DFT results

| compound | system | theory | remark | result |
|---|---|---|---|---|
| decomposition of surface-bound SiH3F to surface-bound SiH3 and fluorine adatom on Ru(0001) | - | r2SCAN+rVV10//rev-vdW-DF2 | the same calculation in rev-vdW-DF2 missed its lab check; it probably has a faster way to split; only an estimate, as no saddle converged; a reactant or product has no intact minimum | apparent activation barrier, referenced to the gas-phase reactant -1.83 eV |
| reaction Mo(CH2CHCH2)Cp(CO)2* → Mo(CH2CHCH)Cp(CO)2* + H* on Mo(110) precovered with 11.4 H per nm² | A = 1.75 nm² | rev-vdW-DF2 | this method missed its lab check on clean surfaces' barriers | apparent activation barrier, referenced to the gas-phase reactant -2.98 eV; ΔEa,app (covered − clean), with gas-phase reference states 1.41 eV |